Calculated properties

The reaction [C6H6N]* + MoO2Cl2 → Cl* + [C6H6N]MoO2Cl at a full inhibitor layer of aniline (bound by aniline → C6H6N* + ½ H2; 3.7 per nm²) on bare Cu(110) (1.08 nm² cell, gas at 10 Pa) was studied in transition-state theory on optB88-vdW//r2SCAN+rVV10 (remark: not checked against measurements; from a constrained structure, not a true saddle; the top may be a constrained point on the way into the layer; with estimated vibrations), where its Arrhenius activation energy E_a with the adsorbed state as initial state, T = 400 °C equals 0.70 eV, its log10 of the surface reaction rate constant relative to the adsorbed state, k in s⁻¹, T = 400 °C equals 7.0 and its lg of the reactive collision probability at the surface at 400 °C equals -4.7. Within optB88-vdW//r2SCAN+rVV10, MoCl5 adsorbed on a full inhibitor layer of phenylphosphonic acid (bound by PhPO3H2 → PC6H6O3* + ½ H2; 2.0 per nm²), less one molecule per cell, on bare W(110) (1.48 nm² cell) (remark: not checked against measurements) is found to have a non-dissociative adsorption energy (negative if bound) of -6.06 eV. Within transition-state theory on optB88-vdW//r2SCAN+rVV10, the reaction HfCl4 → HfCl3* + Cl* at a full inhibitor layer of acetone (bound by acetone → C3H5O* + ½ H2; 4.4 per nm²) on bare Ru(0001) (1.57 nm² cell, gas at 10 Pa) (remark: not checked against measurements; from a constrained structure, not a true saddle; the inhibitors move aside, over an unknown barrier; the top may be a constrained point on the way into the layer; with estimated vibrations) is found to have an Arrhenius activation energy E_a with the adsorbed state as initial state, T = 250 °C of 0.29 eV, a log10 of the surface reaction rate constant relative to the adsorbed state, k in s⁻¹, T = 250 °C of 10.3, a log10(k_rev/s⁻¹) at 250 °C of 6.0 and a lg(r_f / s⁻¹) per site, reverse reaction excluded, T = 250 °C of 3.8. Within transition-state theory on optB88-vdW//r2SCAN+rVV10, the reaction C4H11O3Si* + H2 → Si(nBu)(OH)3 + H* at a full inhibitor layer of butyltrihydroxysilane (bound by Si(nBu)(OH)3 + NH2* → SiC4H11O3* + NH3; 3.4 per nm²) on a-Si₃N₄ with 4.3 NH₂/nm² and 4.3 NH/nm² (1.16 nm² cell, gas at 10 Pa) (remark: r2SCAN+rVV10 missed its lab check on layers' densities and losses; its edge-sharing tetrahedra may be unusually reactive; one patch of a glass that a learned potential made; the slab has a lower form) is found to have an Arrhenius activation energy E_a with the adsorbed state as initial state, T = 250 °C of 2.89 eV, a log10 of the surface reaction rate constant relative to the adsorbed state, k in s⁻¹, T = 250 °C of -17.1, a log10(k_rev/s⁻¹) at 250 °C of -1.7, an Arrhenius activation energy for product desorption into the gas phase at 250 °C of 1.31 eV, a log10 of the first-order rate constant for desorption of the gaseous product in s⁻¹ at 250 °C of 7.8 and a lg of the reactive collision probability at the surface at 250 °C of -30.7. The reaction CCTBA → Co2(CO)5(C6H10)* + CO (CCTBA = dicobalt hexacarbonyl tert-butylacetylene) on a-SiO₂ with a surface OH coverage of 4.1 per nm² (1.45 nm² cell) was studied in HSE06-D3(BJ)//r2SCAN+rVV10 (remark: r2SCAN+rVV10 missed its lab check on barriers; an approximate top, which may be no true saddle; an unconfirmed saddle; its electronic state is in doubt; one patch of a glass that a learned potential made; the saddle may be that of another motion; the slab has a lower form), where its E_TS − E(separated reactants) equals 0.36 eV. The reaction [C4H9S]* + TiBr4 → Br* + [C4H9S]TiBr3 at a full inhibitor layer of butanethiol (bound by BuSH → C4H9S* + ½ H2; 5.6 per nm²) on clean (100) surface of TiN (1.78 nm² cell) was studied in rev-vdW-DF2//r2SCAN+rVV10 (remark: not checked against measurements; a higher saddle may lie on the way; from a constrained structure, not a true saddle; the reference layer relaxed to a lower form; the top may be a constrained point on the way into the layer), where its E_TS − E(separated reactants) equals 2.86 eV. HfCl4 adsorbed on a full inhibitor layer of aniline (bound by aniline + OH* → C6H6N* + H2O; 4.6 per nm²) on hydroxylated (1̄11) surface of monoclinic HfO₂ with terminal and bridging OH coverages of 2.3 and 2.3 nm⁻², respectively (1.31 nm² cell) was studied in ωB97M-V//r2SCAN+rVV10 (remark: not checked against measurements), where its non-dissociative adsorption energy (negative if bound) equals -0.44 eV.